Simulation summary

formula	space group	functional	mean atomic volume [Å³/atom]
tetragonal CoRu$_{4}$Hf$_{5}$	No. 123	HSE12s	16.6